Computed values

gas-phase dissociation ZnMe(OPh) → Zn(OPh) + CH3 by ωB97M-V//ωB97X-D3(BJ) (remark: not checked against measurements) → ΔE_diss(0 K) 3.28 eV
SiClI3_ads → SiClI2_ads + I_ads on silicon-terminated tetragonal MoSi2(112) by harmonic transition-state theory on r2SCAN+rVV10//rev-vdW-DF2 (remark: the same calculation in rev-vdW-DF2 missed its lab check on barriers; the saddle is mainly another motion than the bond's breaking; further bonds break past the saddle) → log10 of the reverse rate constant in s⁻¹ at 300 °C, per site at unit coverages 6.5, base-10 logarithm of the reactive sticking coefficient at 300 °C 0.0
gas-phase reaction Mo(CO)5(N2) → Mo(CO)5 + N2 by ωB97M(2)//PBE0-D3(BJ) (remark: this method missed its lab check) → bond dissociation energy at 298 K (as an enthalpy) 86.8 kJ/mol
amorphous Si3N4 with surface densities of 4.3 NH2 and 4.3 NH per nm², reaction Ru(tmm)(CO)3 → Ru(tmm)(CO)2* + CO (Ru(tmm)(CO)3 = tricarbonyl(trimethylenemethane)ruthenium) at a full inhibitor layer of butyltrihydroxysilane (bound by Si(nBu)(OH)3 + NH2* → SiC4H11O3* + NH3; 3.4 per nm²), less one molecule per cell,, 1.16 nm² cell, gas at 10 Pa by transition-state theory on ωB97M-V//r2SCAN+rVV10 (remark: not checked against measurements; its edge-sharing tetrahedra may be unusually reactive; one patch of a glass that a learned potential made; the reference layer relaxed to a lower form; the slab has a lower form; with estimated vibrations) → log10 of the net turnover frequency in s⁻¹ at 150 °C, neglecting competing reactions -15.2, log10 of the net turnover frequency in s⁻¹ at 250 °C, neglecting competing reactions -12.3, log10 of the net turnover frequency in s⁻¹ at 350 °C, neglecting competing reactions -10.4
clean tungsten (110) surface, reaction TaCl5 → TaCl4* + Cl* at a full inhibitor layer of butanethiol (bound by BuSH → C4H9* + S* + ½ H2; 2.7 per nm²), less one molecule per cell,, 1.48 nm² cell, gas at 10 Pa by transition-state theory on r2SCAN+rVV10 (remark: not checked against measurements; an unconfirmed saddle; the inhibitors move aside, over an unknown barrier; with estimated vibrations) → activation energy of the reaction from the adsorbed state, from the local Arrhenius slope at 400 °C 0.38 eV, log₁₀ of the Arrhenius prefactor for the surface reaction starting from the adsorbed state, in s⁻¹, at 400 °C 13.2, lg(k/s⁻¹) for the reaction starting from the adsorbed state, 400 °C 10.4, log10 of the backward rate constant (s⁻¹) at 400 °C 12.2, log10 of the gross forward rate per site in s⁻¹ at 400 °C, not corrected for the reverse reaction 4.0
amorphous indium zinc oxide with an atomic In:Zn ratio of 1:3, O atom (bonded to 4 Zn; 3.92 Å from the defect) at interstitial H (charge -1; as a hydroxyl; nearest metals Zn at 2.2 Å, Zn at 2.3 Å, Zn at 2.4 Å, Zn at 2.6 Å and In at 2.8 Å) by HSE06 on r2SCAN geometries (remark: such values missed their lab check; a learned potential made the glass; it may ionize in a larger cell; metals trap two of the electrons, and in HSE06 such forms are almost never as stable as charge +1) → NQCC C_Q for ¹⁷O -2.14 MHz
gaseous HfCl3(OMe), name: trichloro(methoxo)hafnium by ωB97M-V without VV10//ωB97X-D3(BJ) → dipole moment 3.29 D
formation of [AlF4(H2O)2]⁻ from [AlF3(H2O)3] and F⁻ in water with release of H2O by ωB97M-V/SMD//B3LYP-D4 with no outer waters (remark: this method missed its lab check; the method's mean absolute error on like measurements is 8.1 log units) → lg K for complex formation at 25 °C 15.7, standard molar Gibbs energy of reaction at 25 °C -89.8 kJ/mol